DFT results

## hydroxylated α-Al2O3(0001), with 15.3 bridging OH per nm², band of the antisymmetric C-H stretch of CH3 bonded to O (5 modes per cell) at the reacting site after the step O-H* + Hf(OMe)4 → O-Hf(OMe)3* + MeOH, 1.4 nm² cell
PBEsol results
remark: the product may have lower forms
⟨d⟩ of the stretching bonds: 1.109 Å

## Si(110) surface with all other sites capped by H, band of the symmetric Si-Cl stretch of Cl bonded to Si (one mode per cell) at the reacting site after the step SiH2Cl2(g) → SiHCl2* + H* (at two bonded surface atoms (bare Ge and bare Ge)), 1.3 nm² cell
PBEsol results
remark: the product may have lower forms
⟨d⟩ of the stretching bonds: 2.062 Å

## β-Si₃N₄(0001) functionalized with NH₂ at 6.0/nm² and NH at 6.0/nm², band of the N-C stretch of CH2 bonded to C and N (mixed with the N-C stretch of CH3 bonded to N; rock of CH3 bonded to C; 2 modes per cell) at the reacting site after the step N-H* + Hf(NEtMe)4 → N-Hf(NEtMe)3* + HNEtMe, 1.5 nm² cell
PBEsol results
remark: the product may have lower forms
⟨d⟩ of the stretching bonds: 1.450 Å

## amorphous SiO2 with 4.1 OH per nm², band of the Si-O stretch of OH bonded to Si (mixed with the motion of the slab's own bonds; the higher in wavenumber of 2 such; one mode per cell) at the reacting site before the step O-H* + O-HfCl3* → (O)2HfCl2* + HCl (earlier: HfCl4 binds at O-H and loses Cl as HCl), 1.5 nm² cell
rev-vdW-DF2 results
remark: one small patch, and a learned potential made the glass
⟨d⟩ of the stretching bonds: 1.603 Å

## hydroxylated monoclinic HfO2(-111), with 2.3 terminal OH and 2.3 bridging OH per nm², band of the O-H stretch of OH bonded to two Hf (one mode per cell) at the reacting site before the step O-HfCl3* + H2O → O-HfCl2(OH)* + HCl (earlier: HfCl4 binds at O-H and loses Cl as HCl), 1.3 nm² cell
r2SCAN+rVV10 results
⟨d⟩ of the stretching bonds: 0.962 Å
Cartesian IFC between the bonded atoms in the bond direction: 48.8 eV/Å²

## AlN(10-10), with one NH2 on each top Al and one H on each top N, band of the N-H stretch of NH bonded to Al and Mo (one mode per cell) at the reacting site after the step N-H* + MoO2Cl2 → N-MoO2Cl* + HCl, 0.9 nm² cell
r2SCAN+rVV10 results
remark: the product may have lower forms
⟨d⟩ of the stretching bonds: 1.024 Å
Cartesian IFC between the bonded atoms in the bond direction: 38.9 eV/Å²

## (2×1)-reconstructed Ge(100) surface with each dimer capped by one OH and one H and all OH on the same side of the row, band of the Ge-H stretch of GeH bonded to three Ge (4 modes per cell), 1.3 nm² cell
r2SCAN+rVV10 results
⟨d⟩ of the stretching bonds: 1.540 Å
Cartesian IFC between the bonded atoms in the bond direction: 15.2 eV/Å²